Zr3MoC2N2 (P-6m2)
functional: HSE06
density of states N(E) averaged over approximately E<sub>F</sub> ± 0.2 eV: 0.167 states/eV per atom

hafnium nickel arsenide (HfNiAs) (P6<sub>3</sub>/mmc)
functional: PBEsol
density of states N(E) averaged over approximately E<sub>F</sub> ± 0.2 eV: 0.609 states/eV per atom
Hill-averaged shear modulus G<sub>H</sub>: 76.65 GPa
VRH-averaged elastic modulus E: 200.3 GPa
C11: 311.1 GPa
C12: 175.8 GPa
C13: 107.8 GPa

Nb-Ti-Pt compound Nb<sub>6</sub>TiPt (Pm-3)
functional: LAK
remark: doubtful: the average over energy may be far from the value at the Fermi level itself, and can even change the other way
density of states N(E) averaged over approximately E<sub>F</sub> ± 0.2 eV: 1.210 states/eV per atom

W-Pt compound WPt<sub>5</sub> (P-62m)
functional: WC
density of states N(E) averaged over approximately E<sub>F</sub> ± 0.2 eV: 1.065 states/eV per atom